## underdense amorphous InGaZnO4 of density 5.53 g/cm³, Ga atom (neighbours O at 1.81, 1.84 and 1.89 Å; H at 1.63 Å; nearest metal Ga at 2.99 Å; 1.63 Å from the defect) at an O vacancy holding one H (charge +1; as H on metal; the missing O was bonded to 1 In, 1 Ga and 1 Zn; nearest metals Ga at 1.7 Å, Zn at 2.0 Å, In at 2.3 Å, Ga at 2.8 Å and Ga at 3.3 Å)
LAK ΔSCF on r2SCAN geometries results
remark: not checked against measurements; a learned potential made the glass; includes a lasting rearrangement of the glass; without the cell's charged background, about 0.2 eV higher per unit of positive charge
Ga 2p BE shift vs. mean Ga BE of the defect-free film: 0.87 eV